{"formula": "Ag2ZnGa6", "sg": "C2/m", "xc": "r²SCAN", "number of 4d electrons per silver atom in filled states": 9.8, "Ag 4d-band center vs. EF (occupied states) [eV]": -5.28, "number of 3d electrons per zinc atom in filled states": 10, "Zn 3d-band center vs. EF (occupied states) [eV]": -7.89, "number of 4s electrons per gallium atom in filled states": 1.2, "Ga 4s-band center vs. EF (occupied states) [eV]": -5.83}
{"formula": "La2YAl2", "sg": "P4/mbm", "xc": "r²SCAN", "number of 5d electrons per lanthanum atom in filled states": 2.2, "La 5d-band center vs. EF (occupied states) [eV]": -1.08, "number of 4f electrons per lanthanum atom in filled states": 0.1, "La 4f-band center vs. EF (occupied states) [eV]": -0.66, "number of 4d electrons per yttrium atom in filled states": 1.7, "Y 4d-band center vs. EF (occupied states) [eV]": -1.02}
{"formula": "Cu5 Se7 Si2", "sg": "C2", "xc": "r²SCAN", "silicon electric field gradient (Vzz) [×10²¹ V/m²]": 2.26, "η of the EFG at Si": 0.12}
{"formula": "Ag1 Au2 Ca1 Zn2", "sg": "P3̄m1", "xc": "r²SCAN", "number of 4d electrons per silver atom in filled states": 9.9, "Ag 4d-band center vs. EF (occupied states) [eV]": -4.95, "number of 5d electrons per gold atom in filled states": 9.8, "Au 5d-band center vs. EF (occupied states) [eV]": -4.82, "number of 3d electrons per zinc atom in filled states": 10, "Zn 3d-band center vs. EF (occupied states) [eV]": -7.58}
{"formula": "Au1 In1 P2", "sg": "C2/m", "xc": "r²SCAN", "remark": "metallic, and in good metals electrons carry most of the heat", "bulk modulus divided by modulus of rigidity": 1.76, "P-wave velocity VP [km/s]": 3.91, "vt [km/s]": 2.22, "average sound velocity [km/s]": 2.47, "T_Debye [K]": 268, "glass limit of κ_lat [W/(m K)]": 0.62}
{"formula": "Fe4 Ga2 Ni1", "sg": "R3̄m", "xc": "r²SCAN", "C11 [GPa]": 297, "C12 [GPa]": 108, "C13 [GPa]": 78.9, "C33 [GPa]": 315, "C44 [GPa]": 64.9, "C14 [GPa]": 40.5}
{"formula": "Ba2Ga2As2P", "sg": "C2/m", "xc": "r2SCAN+rVV10", "real part ε1 of the complex permittivity for 633 nm light": 9.3, "Im(ε) at 633 nm": 10}
{"formula": "La3PuS4", "sg": "C2/m", "xc": "r²SCAN", "number of 3p electrons per sulfur atom in filled states": 4.4, "S 3p-band center vs. EF (occupied states) [eV]": -4.67}